First-principles data

| compound | symmetry | theory | Fermi-level density of states [per eV per atom] |
|---|---|---|---|
| InSn2Bi | P4/mmm | r2SCAN+rVV10 | 0.53 |